r²SCAN+rVV10 run on Cr(110) deposited on X2 oxyorthosilicate-structured Y₂SiO₅(1̄11) finished: interfacial distance = 1.61 Å
r²SCAN+rVV10 run on Bi(0001) on GaN(11−20) (wurtzite structure) finished: interfacial distance = 2.40 Å
r²SCAN+rVV10 run on Pt(001) on SrMoO4(112) (scheelite structure) finished: interfacial distance = 1.32 Å
r²SCAN+rVV10 run on Ni(111) deposited on MnP-structured PtSi(011) finished: interfacial distance = 1.62 Å
r²SCAN+rVV10 run on Pb(111) deposited on rutile-structured SnO₂(101) finished: interfacial distance = 2.00 Å
r²SCAN+rVV10 run on W(110) deposited on orthorhombic perovskite-structured LaScO₃(001) finished: interfacial distance = 1.46 Å
r²SCAN+rVV10 run on Cu₃Au(111) deposited on calcite-structured MgCO₃(101̄4) finished: interfacial distance = 2.44 Å
r²SCAN+rVV10 run on Ir(111) deposited on rock salt-structured ZrC(001) finished: interfacial distance = 2.22 Å
r²SCAN+rVV10 run on Rh(001) deposited on MnP-structured PdSi(111) finished: interfacial distance = 1.44 Å
r²SCAN+rVV10 run on Be(0001) deposited on fluorite-structured CaF₂(111) finished: interfacial distance = 2.14 Å
r²SCAN+rVV10 run on Sb(0001) deposited on ζ-Fe2N-structured Mo₂C(101) finished: interfacial distance = 1.99 Å
r²SCAN+rVV10 run on Au(111) on KCl(110) (rock salt structure) finished: interfacial distance = 2.96 Å
r²SCAN+rVV10 run on Tl(0001) deposited on Sn-terminated orthorhombic perovskite-structured SrSnO₃(010) finished: interfacial distance = 2.24 Å
r²SCAN+rVV10 run on Fe(110) on Ta-ended Ta2N(0001) (ε-Fe2N structure) finished: interfacial distance = 2.16 Å
r²SCAN+rVV10 run on TiN(001) on ThO2(111) (fluorite structure) finished: interfacial distance = 2.22 Å
r²SCAN+rVV10 run on Pd(001) deposited on B-type pentoxide-structured Nb₂O₅(111) finished: interfacial distance = 1.69 Å
r²SCAN+rVV10 run on Ru(0001) on MgSiN2(010) (β-NaFeO2 structure) finished: interfacial distance = 1.85 Å
r²SCAN+rVV10 run on Na(110) deposited on rutile-structured SnO₂(101) finished: interfacial distance = 0.70 Å
r²SCAN+rVV10 run on Al(001) deposited on MnP-structured PtSi(011) finished: interfacial distance = 1.82 Å
r²SCAN+rVV10 run on Ir(001) deposited on rhombohedral perovskite-structured LaAlO₃(101̄0) finished: interfacial distance = 1.59 Å
r²SCAN+rVV10 run on CuAu(101) deposited on HfO₂(110) (polar orthorhombic hafnia type) finished: interfacial distance = 2.14 Å
r²SCAN+rVV10 run on Cu(111) on SrF2(110) (fluorite structure) finished: interfacial distance = 2.50 Å
r²SCAN+rVV10 run on W(110) on ZnF2(100) (rutile structure) (remark: the interface didn't stay intact) finished: interfacial distance = 1.41 Å
r²SCAN+rVV10 run on Be(0001) deposited on rock salt-structured TiN(001) finished: interfacial distance = 2.13 Å
r²SCAN+rVV10 run on Sn(100) deposited on cubic perovskite-structured KTaO₃(110) finished: interfacial distance = 2.13 Å
r²SCAN+rVV10 run on Mg(0001) deposited on BN(0001) (layered boron nitride type) finished: interfacial distance = 4.13 Å
r²SCAN+rVV10 run on Pb(111) deposited on BN(0001) (layered boron nitride type) finished: interfacial distance = 3.71 Å
r²SCAN+rVV10 run on Pt(111) deposited on N-terminated ε-Fe2N-structured Ta₂N(1̄21̄1) finished: interfacial distance = 1.65 Å
r²SCAN+rVV10 run on Au(001) deposited on spinel-structured MgAl₂O₄(001) finished: interfacial distance = 2.61 Å
r²SCAN+rVV10 run on Nb(110) deposited on bixbyite-structured Y₂O₃(110) finished: interfacial distance = 2.31 Å
r²SCAN+rVV10 run on Mo(110) deposited on K2NiF4-structured Sr₂TiO₄(001) finished: interfacial distance = 2.44 Å
r²SCAN+rVV10 run on Ti(0001) deposited on Co2Si-structured Ni₂Si(210) finished: interfacial distance = 1.87 Å